optB88-vdW on rev-vdW-DF2 geometries predicts that an ordered monolayer of the thiol C6H5F9S (R-SH → RS* + ½ H2, R = 1H,1H,2H,2H-perfluorohexyl) on clean rhodium (111) surface (remark: this kind of calculation missed its lab check) has a packing density with the lowest energy per molecule (out of 2.3, 2.68 and 3.22) of 3.22 molecules/nm².
BEEF-vdW on rev-vdW-DF2 geometries predicts that an ordered monolayer of the amine C12H27N (R-NH2 → RNH2*, R = dodecyl) on clean aluminum (111) surface (remark: this kind of calculation missed its lab check) has a packing density with the lowest energy per molecule (out of 3.63, 4.15 and 4.84) of 3.63 molecules/nm².
r²SCAN+rVV10 on rev-vdW-DF2 geometries predicts that an ordered monolayer of the sulfonic acid C4H10O3S (R-SO3H → RSO3* + ½ H2, R = butyl) on bare Pt(111) (remark: this kind of calculation missed its lab check; at one density or more, includes a rearrangement of the surface) has a packing density with the lowest energy per molecule (out of 3.75, 4.28 and 5) of 4.28 molecules/nm².
BEEF-vdW on rev-vdW-DF2 geometries predicts that an ordered monolayer of the carboxylic acid C13H10O2 (R-COOH → RCOO* + ½ H2, R = biphenyl-4-yl) on bare (110) surface of NiAl (remark: this kind of calculation missed its lab check) has a packing density with the lowest energy per molecule (out of 3.46 and 4.33) of 4.33 molecules/nm².
rev-vdW-DF2 gives an ordered monolayer of the carboxylic acid C13H10O2 (R-COOH → RCOO* + ½ H2, R = biphenyl-4-yl) on bare Ir(111) (remark: this kind of calculation missed its lab check) a packing density with the lowest energy per molecule (out of 3.93, 4.49 and 5.24) of 4.49 molecules/nm².
r²SCAN+rVV10 on rev-vdW-DF2 geometries predicts that an ordered monolayer of the sulfonic acid C6H6O3S (R-SO3H → RSO3* + ½ H2, R = phenyl) on bare Ag(111) (remark: this kind of calculation missed its lab check) has a packing density with the lowest energy per molecule (out of 3.47, 3.97 and 4.63) of 4.63 molecules/nm².